First-principles data

At the revTPSS level, ZrTi2VC4 (zirconium titanium vanadium carbide) (space group C2/m) (ε_biax = -3.6% in the (001) plane) (remark: doubtful: the average over energy may be far from the value at the Fermi level itself, and can even change the other way) shows a density of electronic states g(E) within roughly 0.2 eV on either side of the Fermi level of 0.283 states/eV per atom.

According to DFT-HSE06, In2SnP (indium tin phosphide) (space group P6_3/mmc) has a density of electronic states g(E) within roughly 0.2 eV on either side of the Fermi level of 0.349 states/eV per atom.

According to mBEEF, Rb2VBr5 (rubidium vanadium bromide) (space group I4mm) (-1.6% [001] uniaxial strain) (remark: doubtful: the average over energy may be far from the value at the Fermi level itself, and can even change the other way) has a density of electronic states g(E) within roughly 0.2 eV on either side of the Fermi level of 0.697 states/eV per atom.

According to DFT-r2SCAN, CuTi2Sb3 (copper titanium antimonide) (space group P-4m2) (applied [100]–[001] shear of +3.6%) has a density of electronic states g(E) within roughly 0.2 eV on either side of the Fermi level of 0.690 states/eV per atom, a strain energy of 3.500 meV/atom and a τ of 1.576 GPa.

According to DFT-r2SCAN, Sc6In2CN (space group P4/mmm) has a density of electronic states g(E) within roughly 0.2 eV on either side of the Fermi level of 0.370 states/eV per atom.

At the sX-LDA level, Zr3S3Se2Te (space group P3m1) (ε_biax = +1.6% in the (0001) plane) shows a density of electronic states g(E) within roughly 0.2 eV on either side of the Fermi level of 0.171 states/eV per atom.

According to PBEsol+SOC, Ni4CuIn (space group F-43m) has a density of electronic states g(E) within roughly 0.2 eV on either side of the Fermi level of 0.955 states/eV per atom.

According to SOGGA, the La-Co-Pt compound La6Co2Pt (space group P-31m) (constrained to the La6Co2Ni lattice) has a density of electronic states g(E) within roughly 0.2 eV on either side of the Fermi level of 1.070 states/eV per atom.